Simulation summary

## Si, defect pair of selenium on a lattice site and chlorine in an interstitial position (Se_{Si}–Clᵢ), charge 0, spin 1/2, about Cs symmetry, nucleus: Se with 3 Si at 2.41 to 2.47 Å and 1 Cl at 2.69 Å, part of the defect, 2.46 Å from the atom with the most spin
DD-PBE0 on HSE06 geometries results
remark: probably depends on the cell's size; sensitive to the k-mesh; the isotropic part lacks core polarization
selenium-77 isotropic hfcc: 365 MHz
axial part b of the ⁷⁷Se hyperfine interaction (A∥ = a_iso + 2b): 23.6 MHz